Calculated properties

Crystal, Space group, System, Theory, Remark, Energy relative to the R-3c phase [meV/atom]
Zr3O, R32, -, LDA, doubtful: it includes the strain energy of another functional's geometry, -0.29
NaMoO3, R-3c, initial space group R3c, PET-MAD-S 1.6 (machine-learned potential), -, 0.00
LaGaO3, Imma, -, MACE-MPA-0 (machine-learned potential), -, -0.63
ilmenite-type LiNbO3, -, -, r2SCAN, -, -1.26
β-Ga2O3, C2/m, -, PBE+D3, doubtful: it includes the strain energy of another functional's geometry, 31.62
YAlO3, I4/mcm, -, PW91, doubtful: it includes the strain energy of another functional's geometry, 20.94
hexagonal Y2O3, P-3m1, -, SevenNet-l3i5+D3(BJ) (machine-learned potential), -, 6.03
CoF3, Pm-3m, -, PBE, -, 9.57
LaAlO3, Imma, -, r2SCAN, doubtful: it includes the strain energy of another functional's geometry, -0.03
Sc2O3, P-3m1, -, MACE-MPA-0 (machine-learned potential), -, 89.11
Al2O3, R3m, -, PBE+D3(BJ), -, 107.2